Calculated properties

rev-vdW-DF2//r2SCAN+rVV10 gives the reaction O-H* + SiMe3Cl → O-SiMe3* + HCl (SiMe3Cl = chlorotrimethylsilane) on a-SiO2 (4.1 OH/nm²) (1.45 nm² surface unit cell) (remark: r2SCAN+rVV10 missed its lab check on barriers; one patch of a glass that a learned potential made; the slab has a lower form) a reaction barrier from the adsorbed state of 1.41 eV and an E_TS relative to the separated reactants of 0.59 eV.